Simulation summary

* tetragonal Ga<sub>5</sub>Mn<sub>2</sub>(100) in #127, 4.3 Å film: HISS (remark: doubtful: it includes the strain energy of another functional's geometry) E<sub>surf</sub> 0.81 J m-2
* AuBi2Sb in R-3m, neutral Sb vacancy, 28-atom cell: r2SCAN meta-GGA average DOS within approximately ±0.4 eV of the Fermi level 0.457 states/eV per atom